formula & symmetry & functional & remark & ΔH_mix relative to PbS (P63/mmc) and PbSe (P63/mmc) [meV per atom] \\
\hline
Pb6SeS5 & P-62m, no. 189 & HSE & doubtful: the cell and its end members may not have kept one structure & 3.385 \\